Calculated properties

compound; symmetry; system; functional; remark; result
hydroxylated α-Al2O3 (0001) with a bridging OH density of 15.3 nm⁻²; -; "reaction O-Ta(NtBu)(NEt2)2* + H2O → O-Ta(NtBu)(NEt2)(OH)* + HNEt2 (co-reactant's ligand exchange; following O-H* + Ta(NtBu)(NEt2)3 → O-Ta(NtBu)(NEt2)2* + HNEt2; the grafted Ta is bonded to one O and two OH of the surface), 1.37 nm² supercell"; r²SCAN+rVV10; -; "zero-point correction to the activation barrier (from the adsorbed state) -0.10 eV; zero-point correction to the transition-state energy (relative to the separated reactants) 0.01 eV; zero-point correction to the reaction energy (from the separated reactants to the separated products) 0.12 eV"
clean Ge(001)-(2×1); -; reaction SnH4(g) → SnH3* + H* (dissociative adsorption) at the two atoms of one dimer (bare Ge and bare Ge), 2.56 nm² surface cell; r²SCAN+rVV10; not checked against measurements; "adsorption energy before reaction (negative if bound) -0.54 eV; reaction energy (from the separated reactants to the product) -1.91 eV"
TaSi2; P6_222; rhodium diffusion by exchange with a vacancy, replacing tantalum, with a tantalum-site vacancy as its partner; r2SCAN; "this method missed its lab check; an upper bound; a lower path may be missing"; activation energy of diffusion at a fixed vacancy concentration 5.30 eV
bare ruthenium (0001) substrate; -; "band of the skeletal bend at C bonded to O, Ru and W (mixed with the skeletal bend at C bonded to O and W; skeletal bend at W bonded to four C and four Ru; the higher in wavenumber of 2 such; one mode per cell) at the reacting site after the step W(CO)5* → W(CO)4* + CO* (earlier: W(CO)6 dissociates at its bond to CO), cell area 1.0 nm²"; r²SCAN+rVV10; the product may have lower forms; share of the named motion in the band 22 %
gaseous PdCl; -; name: palladium monochloride; binary-encounter-Bethe (BEB) theory on G0W0 levels//ωB97X-D3(BJ); not checked against measurements; "total electron-impact ionization cross section at 70 eV 10.2 Å²; total electron-impact ionization cross section at 100 eV 10.0 Å²; total electron-impact ionization cross section at 200 eV 8.09 Å²; total electron-impact ionization cross section at 500 eV 4.86 Å²; total electron-impact ionization cross section at 1000 eV 2.97 Å²"
hydroxylated monoclinic HfO2 (-111) facet with 2.3 terminal OH and 2.3 μ-OH groups per nm²; -; "C atom (in C5O5W; bonded to O and W; C-O 1.14 Å, C-W 2.07 Å; one of 4 alike) of the adsorbed product of the step W(CO)6 → W(CO)5* + CO, adsorbed at a surface density of 0.76 × 10¹⁴ per cm²"; r²SCAN on r²SCAN+rVV10 geometries; the product may have lower forms; "Bader charge of C (ground state) 0.87 e; Bader charge of C (with the core hole, counting its charge) 0.35 e; adsorbate's gain of Bader electrons with the core hole (which overstates the charge transfer) 0.16; range of the initial-state C 1s shifts over the like atoms (highest less lowest) 0.07 eV"
cubic diamond (C); -; strontium at a substitutional site, charge state +1, 3 unpaired electrons, free-carrier scattering neglected, defect concentration 1 × 10²⁰ cm⁻³; PBEsol (partly with r²SCAN force constants) + T-matrix and Boltzmann transport; "the same calculation in r2SCAN missed its lab check on dopants that give free carriers; leaves out scattering by the defect's spin or reorientation; from a small supercell, whose images affect the defect strongly"; "reduction of the lattice thermal conductivity at 300 K 83 %; added thermal resistivity at 300 K 2.1 m K/kW"
amorphous In-Ga-Zn-O (In:Ga:Zn = 1:4:1); -; "Zn atom (bonded to 4 O; to 5 O without the defect; 3.86 Å from the defect) at an O vacancy (charge +2; the missing O was bonded to 3 Ga; nearest metals Ga at 2.3 Å, Ga at 2.3 Å, Ga at 2.9 Å, Zn at 3.0 Å and Ga at 3.0 Å)"; LAK on r²SCAN geometries; "such values missed their lab check; a learned potential made the glass; includes a lasting rearrangement of the glass"; quadrupole coupling C_Q of ⁶⁷Zn 17.8 MHz
N dangling bond bonded to two Si and one Ga, close to the interface of Si3N4 on polar Al0.25Ga0.75N faces; -; 1.4 Å into the amorphous Si3N4 from interface 1, the metal face, (0001), of Al0.25Ga0.75N against Si3N4, total charge 0, reaction: N-H → bare N + H on a nearby anion; RPBE + transition-state theory with a kT/h prefactor; "one path at one site in one model; a route with other bond changes is lower; not checked against measurements"; "log10 of the zero-point-corrected forward rate per second (at 125 °C) 0.5; log10 of the zero-point-corrected forward rate per second (at 400 °C) 5.8"
amorphous In-Ga oxide (In:Ga = 1:2); -; "O atom (bonded to 1 In and 2 Ga; 3.88 Å from the defect) (the higher in shift of 2 such) at an O vacancy holding two H (charge +2; as one H on metal and a hydroxyl; the missing O was bonded to 2 Ga; nearest metals Ga at 1.8 Å, Ga at 2.0 Å, Ga at 2.7 Å, In at 3.3 Å and In at 3.5 Å)"; r2SCAN; "not checked against measurements; a learned potential made the glass; without the cell's charged background, about 0.2 eV higher per unit of positive charge; with the core hole its sign may differ"; "initial-state O 1s binding-energy shift (relative to its element's mean in the defect-free film) 0.30 eV; initial-state O 1s binding-energy shift (relative to the same atom without the defect) -0.04 eV"
dried amorphous SiO2, with strained, exposed Si and 1.4 free OH per nm²; -; band of the bend of OH bonded to Si (one mode per cell) at the reacting site before the step O-H* + SiMe3(NMe2) → O-SiMe3* + HNMe2, 1.5 nm² cell; r²SCAN+rVV10; one small patch, and a learned potential made the glass; share of the named motion in the band 70 %
wurtzite ZnO; -; tin–silver defect pair (Sn_Zn–Ag_Zn), charge +2, spin 1/2, about C1 symmetry, nucleus: O with 2 Zn at 1.95 to 1.99 Å, 1 Ag at 2.08 Å and 1 Sn at 2.15 Å, 2.08 Å from the atom with the most spin; DD-PBE0 on HSE06 geometries; -; "isotropic ¹⁷O hyperfine coupling a -13.9 MHz; axial ¹⁷O hyperfine coupling b (A∥ = a + 2b) -14.4 MHz; quadrupole coupling eQVzz/h of ¹⁷O -0.73 MHz; net spin on the atom (in its Voronoi cell) 0.084 electrons"